DFT results

Ta on Hf's site in HfZrO4 (space group P21) (an ordered alloy) was studied in DFT-HSE06, where its distance from the Ta atom to its nearest neighbour, O (charge -5) equals 2.00 Å and its displacement of the Ta atom from the lattice site (charge -5) equals 0.71 Å.
The Ta interstitial in hafnon (HfSiO₄) was studied in DFT-r2SCAN (remark: this charge state isn't settled), where its distance from the Ta atom to its nearest neighbour, O (charge +5) equals 1.80 Å, its distance from the Ta atom to its nearest neighbour, O (charge +4) equals 1.96 Å, its distance from the Ta atom to its nearest neighbour, O (charge +3) equals 2.02 Å, its distance from the Ta atom to its nearest neighbour, O (charge +2) equals 2.10 Å, its distance from the Ta atom to its nearest neighbour, O (charge +1) equals 2.15 Å and its distance from the Ta atom to its nearest neighbour, O (charge 0) equals 2.21 Å.